Calculated properties

When the reaction OMe* + aniline → NHPh* + MeOH on SiO₂(101) (α-cristobalite, OCH₃ coverage 4.9 nm⁻²) (1.63 nm² cell, gas at 10 Pa) is calculated with transition-state theory on optB88-vdW//r²SCAN+rVV10 (remark: r2SCAN+rVV10 missed its lab check on sticking probabilities), the Arrhenius activation energy for reaction from the adsorbed state (250 °C) is 1.88 eV, the log10(k/s⁻¹) from the adsorbed state at 250 °C is -7.6, the log10(k_rev/s⁻¹) at 250 °C is -2.3 and the log10 of the reaction probability at 250 °C is -18.4.